DFT results

Au3Sn6BiSb2 (C2/m), +1.5% uniaxial strain along [001]
functional: DFT (PBEsol)
remark: without LO-TO splitting
highest-frequency Γ mode without LO–TO splitting: 129 cm⁻¹

AlInSi2S6 (Cm, no. 8), +2.4% uniaxial strain along [100]
functional: r²SCAN+D3(BJ)
remark: without LO-TO splitting
highest-frequency Γ mode without LO–TO splitting: 581 cm⁻¹